Compound  Space group  System  Theory  Result
HfPtSe<sub>3</sub>Te  P3m1  (0001) plane strained biaxially by +1.5%, remaining dimensions unchanged  HSEsol  calculated energy gap 0.40 eV
KNa<sub>2</sub>P  Fm-3m  -  PBEsol  ΔE<sub>f</sub> -0.27 eV per atom
Ag$_{2}$Al$_{2}$SSe$_{2}$Te  C2  biaxial ε$_{∥}$ = +0.5%, (001) plane  PBEsol  lowest zone-center optical phonon frequency (negative if imaginary) 27.55 cm^-1
AuAlS2  R-3m  -  rev-vdW-DF2  cell volume per atom 19.4 A^3/atom